Crystal  Space group  Case  Theory  Remark  Result
rhombohedral B13C2  -  -  r²SCAN  -  Tc (μ* = 0.10) 35 K; Tc (μ* = 0.16) 20 K
BaP10  #36  -  r²SCAN  -  optical dielectric constant 8.72; lattice contribution to the static dielectric constant 3.90; index of refraction (n) 2.95; Δn 0.475; optical reflectivity at photon energies below Eg 0.244; electronic polarizability volume 43.4 Å³ per formula unit
O2SSeSr2Zn2  #156  at T = 300 K  r²SCAN  -  cutoff frequency for 50% of the phonon heat transport in 100 nm grains 75 cm^-1; cutoff frequency for 90% of the phonon heat transport in 100 nm grains 167 cm^-1
O6OsRuSr  #149  at T = 300 K  r²SCAN  -  κ_lat (a axis) 6.4 W m-1 K-1; lattice thermal conductivity κl in the b direction 6.4 W m-1 K-1; κ_lat (c axis) 3.1 W m-1 K-1
heazlewoodite (Ni3S2)  -  -  r²SCAN  -  temperature coefficient of resistance (TCR) at 300 K 0.40 % per K; specific electrical resistance at 77 K 1.7 μΩ·cm; resistivity of a 8 nm nanowire along the most favorable of the three axes at 300 K 35 μΩ·cm; current-weighted electron mean free path at 300 K 11 nm; Drude momentum relaxation time at 300 K 27 fs; electronic heat conductivity λe at 300 K by the Wiedemann–Franz–Lorenz law 40 W m-1 K-1
B2InO6Sc  #148  at T = 300 K  r²SCAN  -  cutoff frequency for 50% of the phonon heat transport in 100 nm grains 114 cm^-1; cutoff frequency for 90% of the phonon heat transport in 100 nm grains 261 cm^-1
AgSnAsTe3  P21/m  electrons  r²SCAN with spin–orbit coupling  The undoped crystal's own electrons and holes change the coefficient by 10 μV/K or more up to 10¹⁹ per cm³ at 600 K and up to 10²⁰ at 900 K, and the second set's often at heavier doping and lower temperature too. Those values hang on the gap, and on giving electrons and holes the same relaxation time. r2SCAN usually makes a gap too narrow. HSE06 gives these bands a gap of 0.54 eV  peak thermoelectric power factor per relaxation time at 300 K 17 ×10¹⁰ W/(m K² s); peak thermoelectric power factor per relaxation time at 600 K 38 ×10¹⁰ W/(m K² s); peak thermoelectric power factor per relaxation time at 900 K 61 ×10¹⁰ W/(m K² s)
F6MgSi  #148  -  r²SCAN  -  low-frequency dielectric constant 4.4
CaF6MgSr  #163  mobile holes (h⁺)  r²SCAN with spin–orbit coupling  The holes are so heavy that they may hop rather than move in bands, which the calculation assumes  Seebeck coefficient S at T = 600 K and doping concentration 1e+18 cm⁻³ 902 μV K⁻¹; Seebeck coefficient S at T = 600 K and doping concentration 1e+19 cm⁻³ 704 μV K⁻¹; Seebeck coefficient S at T = 600 K and doping concentration 1e+20 cm⁻³ 505 μV K⁻¹; Seebeck coefficient S at T = 600 K and doping concentration 1e+21 cm⁻³ 306 μV K⁻¹
CaNiP2O7  P-1  -  r²SCAN+U  -  rms displacement of P along the a axis at 298 K 0.071 angstrom; r.m.s. amplitude of vibration of phosphorus parallel to the b axis at 298 K 0.067 angstrom; P c-axis RMS displacement at 298 K 0.070 angstrom; rms displacement of O along the a axis at 298 K 0.091 angstrom; r.m.s. amplitude of vibration of oxygen parallel to the b axis at 298 K 0.087 angstrom; O c-axis RMS displacement at 298 K 0.091 angstrom
Br6Na2Te  #148  at T = 300 K  r²SCAN+rVV10  -  phonon frequency below which 50% of the heat is carried 28 cm^-1; phonon frequency below which 90% of the heat is carried 78 cm^-1
KCaP3O9  P-6c2  -  r²SCAN  -  average on-site harmonic force constant for potassium 35 N/m; average on-site harmonic force constant for calcium 147 N/m; average on-site harmonic force constant for phosphorus 1039 N/m; average on-site harmonic force constant for oxygen 383 N/m
PtSe2  #166  at T = 600 K  r²SCAN+rVV10  -  median group velocity of heat-carrying phonons along the direction of lowest thermal conductivity 0.70 km/s; median phonon scattering time for heat-carrying modes in the direction of poorest heat conduction 32 ps
CNNaO  #160  -  r²SCAN  signs depend on the cell's orientation  Pockels coefficient r33 -0.71 pm/V; Pockels coefficient r51 0.33 pm/V; Pockels coefficient r22 0.25 pm/V; Pockels coefficient r13 -0.08 pm/V
As2BaO6  #193  at T = 300 K  r²SCAN  -  median group velocity of heat-carrying phonons along the direction of lowest thermal conductivity 2.1 km/s; median phonon scattering time for heat-carrying modes in the direction of poorest heat conduction 20 ps
ordered CdTe0.5S0.5  #115  mobile holes (h⁺)  r²SCAN with spin–orbit coupling  The undoped crystal's own electrons and holes change the coefficient by 10 μV/K or more up to 10¹⁸ per cm³ at 900 K, and the second set's often at heavier doping and lower temperature too. Those values hang on the gap, and on giving electrons and holes the same relaxation time. r2SCAN usually makes a gap too narrow. HSE06 gives these bands a gap of 1.15 eV  peak thermoelectric power factor per relaxation time at 300 K 10 ×10¹⁰ W/(m K² s); peak thermoelectric power factor per relaxation time at 600 K 38 ×10¹⁰ W/(m K² s); peak thermoelectric power factor per relaxation time at 900 K 65 ×10¹⁰ W/(m K² s)
orthorhombic FeSi2  -  electrons in the conduction band  r²SCAN with spin–orbit coupling  The undoped crystal's own electrons and holes change the coefficient by 10 μV/K or more up to 10¹⁸ per cm³ at 600 K and up to 10¹⁹ at 900 K, and the second set's often at heavier doping and lower temperature too. Those values, of which some even have their sign reversed, hang on the gap, and on giving electrons and holes the same relaxation time. HSE06 gives these bands a gap of 1.60 eV  peak thermoelectric power factor per relaxation time at 300 K 18 ×10¹⁰ W/(m K² s); peak thermoelectric power factor per relaxation time at 600 K 31 ×10¹⁰ W/(m K² s); peak thermoelectric power factor per relaxation time at 900 K 35 ×10¹⁰ W/(m K² s)
Rb2Zn3O4  C2/c  -  r²SCAN  -  rms displacement of Rb along the a axis at 298 K 0.118 angstrom; r.m.s. amplitude of vibration of rubidium parallel to the b axis at 298 K 0.120 angstrom; Rb c-axis RMS displacement at 298 K 0.119 angstrom; rms displacement of Zn along the a axis at 298 K 0.090 angstrom; r.m.s. amplitude of vibration of zinc parallel to the b axis at 298 K 0.092 angstrom; Zn c-axis RMS displacement at 298 K 0.087 angstrom
Mg2O6SnTi  #146  electrons in the conduction band  r²SCAN with spin–orbit coupling  -  peak thermoelectric power factor per relaxation time at 300 K 15 ×10¹⁰ W/(m K² s); peak thermoelectric power factor per relaxation time at 600 K 27 ×10¹⁰ W/(m K² s); peak thermoelectric power factor per relaxation time at 900 K 28 ×10¹⁰ W/(m K² s)
CdZnSe2  I-42d  electrons  r²SCAN with spin–orbit coupling  -  Seebeck coefficient S at T = 300 K and doping concentration 1e+18 cm⁻³ -218 μV K⁻¹; Seebeck coefficient S at T = 300 K and doping concentration 1e+19 cm⁻³ -74 μV K⁻¹
Mg2O5Te  #15  -  r²SCAN  -  V/N 11.1 A^3/atom
CeMg2Si2-type As2BaPd2  -  -  r²SCAN  -  V/N 22.3 A^3/atom
GeHfPt  #62  mobile holes (h⁺)  HSE06 with spin–orbit coupling  -  Seebeck coefficient S at T = 300 K and doping concentration 1e+18 cm⁻³ -12 μV K⁻¹; Seebeck coefficient S at T = 300 K and doping concentration 1e+19 cm⁻³ -10 μV K⁻¹; Seebeck coefficient S at T = 300 K and doping concentration 1e+20 cm⁻³ 16 μV K⁻¹; Seebeck coefficient S at T = 300 K and doping concentration 1e+21 cm⁻³ 42 μV K⁻¹
alpha-BaO8P2Zr  #12  -  r²SCAN  -  averaged LO-phonon energy ELO 47 meV